{"compound": "CsCuMgTe2", "space_group": "Cccm", "method": "r2SCAN+rVV10", "mean atomic volume [Å3/atom]": 31.1}